[GLLB-SC] AlY2BN4 (Cm), at a pressure of 2.5 GPa: harmonic mean of the directional hole effective masses = 1.961 m₀
[PET-MAD-S 1.6 (machine-learned potential)] Ta3C2 (P6_3/mmc) (remark: without LO-TO splitting): highest Γ-point phonon frequency = 672 cm⁻¹
[DFT (r2SCAN)] PtP2 (platinum diphosphide) (C2/c) (remark: doubtful: the gap is so narrow that the bands may be inverted): harmonic mean of the directional hole effective masses = 0.571 m₀
[DFT (PBEsol)] GeBi2Te4, sheet: calculated min. direct gap = 1.157 eV
[rev-vdW-DF2] AlGaBN3 (Cm), at a pressure of 4 GPa: average electron effective mass = 0.61 m₀
[HSE06@PBE] Ba2CaTeO6 (Fm-3m): calculated min. direct gap = 5.085 eV
[SCAN] HfSiGe2 (P-4m2): density of states within about 0.2 eV of the Fermi energy = 0.328 states/eV per atom, average vF = 3.528 10⁵ m/s
[DFT (PBEsol)] MnAs (manganese monoarsenide) (P6_3/mmc), starting from the P63/mmc structure: density of states within about 0.2 eV of the Fermi energy = 0.728 states/eV per atom, average vF = 3.376 10⁵ m/s, near-EF spin polarization = -15.87 %, largest local magnetic moment (spin contribution) = 2.410 μ_B, total energy with respect to the Pnma structure = 95.28 meV/atom; vs experiment: ordered moment 3.5 μB (NiAs type, powder, for Mn, 130 K, magnetic form factor extrapolated to zero scattering vector, neutron diffraction)
[DFT (LDA)] ZnAg2SiO4 (P-3m1): density of states within about 0.2 eV of the Fermi energy = 0.460 states/eV per atom
[PET-OMat-S (machine-learned potential)] InAu2Sb (P2_1/m): cell volume per atom = 23.1 Å³/atom
[DFT (PBE)] GeSi15 (Amm2): calculated min. direct gap = 0.677 eV
[DFT (PBEsol)] Co6HfGe6 (P6/mmm), biaxially strained by -2.4% in the (0001) plane: ε⊥ (normal to the (0001) plane) = 1.269 %
[rev-vdW-DF2] TlBiSe2 (thallium bismuth diselenide) (R-3m) (remark: doubtful: the gap is so narrow that the bands may be crossed or inverted): calculated min. direct gap = 0.123 eV
[GFN1-xTB (tight binding)] GaIn2N3 (Cm): bulk elastic modulus = 84 GPa
[PET-OMat-S (machine-learned potential)] ordered RuGe0.25Si0.75 (R3): second-order elastic constant C44 = 74.20 GPa
[DFT (PBE)] AgAs2 (I4/mcm): D_calc = 7.125 g/cc, average nearest-neighbor distance ⟨dNN⟩ = 2.552 Å, lattice parameter along the a axis = 6.592 Å, c = 5.529 Å, smallest separation between any silver atom and another atom = 2.764 Å
[DFT (PBE)] Al3Pt (C2/m): D_calc = 7.347 g/cc, average nearest-neighbor distance ⟨dNN⟩ = 2.591 Å, lattice parameter along the a axis = 8.703 Å, unit-cell parameter b = 3.123 Å, c = 4.638 Å, cell angle beta (conventional cell) = 98.21 deg
[PET-OMAD-S (machine-learned potential)] WAlCN (P3m1) (remark: without LO-TO splitting): highest Γ-point phonon frequency = 723 cm⁻¹
[DFT (LDA)] Fe3Ni4Pt (I4/mmm): net magnetization = 1.31 Bohr magnetons per atom
[rVV10] ZnWO4 (zinc tungsten oxide) (C2/c): D_calc = 6.994 g/cc, average nearest-neighbor distance ⟨dNN⟩ = 1.867 Å, lattice parameter along the a axis = 6.541 Å, c = 4.827 Å, cell angle beta (conventional cell) = 132.1 deg, smallest separation between any tungsten atom and another atom = 1.798 Å; vs experiment: ZnWO4 (sanmartinite, P2/c): density 7.872 g/cm³ (X-ray density)
[revPBE] NaCrO2 (sodium chromium oxide) (C2/m): largest local magnetic moment (spin contribution) = 2.606 μ_B
[DFT (r2SCAN)] CdPb2SeTe2 (P3m1) (remark: without LO-TO splitting): highest Γ-point phonon frequency = 145 cm⁻¹
[DFT (PBE)] Hf4N3 (I4/mmm) (remark: doubtful: it includes the strain energy of another functional's geometry): E_form = -1.62 eV atom⁻¹
[PBE+D3(BJ)] demicheleite-(Cl) (bismuth thiochloride), biaxially strained by +1% in the (001) plane: harmonic mean of the directional hole effective masses = 0.749 m₀, elastic strain energy = 0.529 meV/atom, average in-plane stress (tensile positive) = 0.356 GPa